{"compound": "AgRhGeS4", "space_group": "Imma", "method": "HSEsol", "theoretical largest eigenvalue gap in the neighborhood of the Fermi level [eV]": 1.567, "theoretical highest occupied to lowest unoccupied eigenvalue gap [eV]": 1.567}
{"compound": "BeCdSe2 (beryllium cadmium selenide)", "space_group": "I-42d", "method": "r2SCAN", "average electron effective mass [m0]": 0.18}
{"compound": "MnAu7In2Sb2 (manganese gold indium antimonide)", "space_group": "I4/mmm", "method": "r2SCAN", "remark": "not the ground state", "DOS within ~0.4 eV of EF [states/eV per atom]": 0.390, "spin polarization around the Fermi energy [%]": -5.07, "maximum spin magnetic moment on a single atom [μB]": 4.480}
{"compound": "Pt2AgS4 (platinum silver sulfide)", "space_group": "I4_1/amd", "method": "HSE12s", "DOS within ~0.4 eV of EF [states/eV per atom]": 0.480}